Formula & Case & Theory & Remark & Core-level W 4f7/2 binding-energy shift (relative to W bonded to 6 F in gaseous WF6) [eV] \\
\hline
bare α-Al2O3(0001) & W atom (in F4W; bonded to 4 F, and to 3 O of the surface) of the adsorbed product of the step WF5* → WF4* + F* (earlier: WF6 dissociates at its bond to F), coverage 0.73 per nm² & PBEsol ΔSCF on r²SCAN+rVV10 geometries & not checked against measurements; the product may have lower forms; less sure, as electrons probably drifted into a level that the hole pulls down; less sure for a transition metal in a compound & -3.63 \\